Calculated properties

F-43m AlP(110) covered by Fm-3m SrCl2(110); r2SCAN+rVV10; work of separation: 0.448 J/m²; shortest distance across: 2.27 Å; interface dipole: -2.17 eV
2D heterostructure SnSe2/HgI2; r2SCAN+rVV10 with HSE06 band edges (remark: this method failed a lab check: barrier for holes); hole barrier from the lower sheet into the upper: 0.0313 eV
Ir(111)/Y2Si2O7(110) interface; r2SCAN+rVV10 with HSE06 band edges; electron barrier: 3.03 eV
C2/m MgMoO4(110) on P63/mmc InSe(0001); r2SCAN+rVV10; work of separation: 0.253 J/m²; shortest distance across: 3.19 Å; interface dipole: 0.0703 eV
F-43m GaSb(110) covered by Im-3m Na(110); r2SCAN+rVV10; shortest distance across: 2.93 Å; interface dipole: -1.73 eV
AlAs0.1875P0.625Sb0.1875/GaP heterojunction (substrate: GaP(110)); HSE06 + SOC; electron barrier from the first layer into the second: 0.847 eV; hole barrier from the first layer into the second: 0.317 eV; theoretical first layer's gap: 1.06 eV; theoretical second layer's gap: 2.22 eV
P-3m1 La2O3(0001) covered by P6/mmm YbSi2(10-11); r2SCAN+rVV10 (remark: this method failed a lab check: work of separation); work of separation: 1.02 J/m²
Fm-3m SrO(100) covered by Pbam Y4C5(100); r2SCAN+rVV10 (remark: this method failed a lab check: work of separation); work of separation: 0.885 J/m²
Pmn21 Ag3PS4(110) covered by I4/mmm In(110); r2SCAN+rVV10 (remark: this method failed a lab check: work of separation); work of separation: 0.686 J/m²
VW2Co [No. 123]; DFT-PBEsol; magnetic moment: 0.00 μB per atom
Fm-3m GeTe(100)/Pm-3m BaZrO3(100) interface, lattice match 3; r2SCAN+rVV10 with HSE06 band edges; valence offset (film less substrate): 2.59 eV; conduction offset (film less substrate): -1.81 eV
Immm CsO(011) covered by R-3c Al2O3(01-12), lattice match 2; r2SCAN+rVV10; work of separation: 0.255 J/m²; shortest distance across: 3.18 Å; interface dipole: 0.409 eV